DFT results

With r²SCAN, we obtain for W substituting for Nb (8-fold site) in NaNb3O8 (Ibam) (1 in 6) a net spin magnetisation per cell of 1 Bohr magnetons and a largest atomic spin magnetic moment of 0.474 Bohr magnetons. Calculations on HfTaSi (P4/nmm) with LDA (remark: doubtful: it includes the strain energy of another functional's geometry) yield a ΔE_f of -0.69 eV/atom. Calculations on BaFeRhP2 (I-4m2) with r²SCAN yield a lattice constant a of 3.875 Å, a lattice constant c of 12.59 Å, a mass density of 6.289 g/cm^3, an average nearest-neighbor distance ⟨d_NN⟩ of 2.489 Å and a minimum distance between any two atoms of 2.268 Å. With LDA, we obtain for the (010) surface plane of CsLiPbSe2 (C2/m) (9.0-Å-thick slab) an ionization potential (IP) of 3.65 eV. Calculations on an arsenic-for-sulfur substitution (next to 2 Be) in BeHgZnS3 (Imm2) (site fraction 1/15) with r²SCAN yield a net spin magnetisation per cell of 1 Bohr magnetons and a largest atomic spin magnetic moment of 0.217 Bohr magnetons. With GGA-PBEsol, we obtain for a neutral rhodium-on-ruthenium antisite defect in RuRh2Pt (I-4m2) (relative to the pure elements, supercell of 32 atoms) a ΔE_f of -0.14 eV. Calculations on BeOsSi (I4mm) with HSE yield a calculated direct band gap of 2.385 eV and an orientationally averaged effective hole mass (harmonic average) of 0.294 m₀. Calculations on RhPt2Pd8 (C2/m) with SOGGA yield an electronic density of states near the Fermi level (within about 0.4 eV) of 1.705 states/eV per atom. With HSE, we obtain for CuAu11Si2 (Immm) (pair in the middle configuration) an electronic density of states near the Fermi level (within about 0.4 eV) of 0.265 states/eV per atom. With HSE, we obtain for a zinc-for-aluminum substitution in Y2Cu4AlGe3 (P-4m2) (site fraction 1/4) a substitution energy of 0.36 eV. Calculations on a gallium-for-germanium substitution (site 3 of 3) in La2Pt3AgGe4 (C222) (site fraction 1/12) with GGA-PBEsol yield a substitution energy of 0.16 eV. Calculations on the (001) surface plane of BeTl2GeTe4 (I-42m) (16.4-Å-thick slab) with HSEsol (remark: doubtful: it includes the strain energy of another functional's geometry) yield a surface energy γ of 0.58 J/m². With HSE, we obtain for HfTiNi2GaBi (Fdd2) a mass density of 9.938 g/cm^3, an average nearest-neighbor distance ⟨d_NN⟩ of 2.470 Å, a lattice constant a of 8.328 Å, a length of lattice vector b of 8.452 Å, a lattice constant c of 11.82 Å and a mean Hf–neighbor distance (10 nearest neighbors) of 2.818 Å. Calculations on Sr3PbGe2Se8 (C2) with HSE (remark: doubtful: it includes the strain energy of another functional's geometry) yield a formation energy referenced to the Ama2 phases of Sr2GeSe4 and Pb2GeSe4 of 1.544 meV/atom. Calculations on La3Ni4InGa (Cm) with SOGGA (remark: doubtful: it includes the strain energy of another functional's geometry) yield a ΔE_f of -0.43 eV/atom. Calculations on the (11-20) surface plane of RbCoBiCl6 (P312) (13.4-Å-thick slab) with LDA yield a net spin moment of 0.33 μB per atom.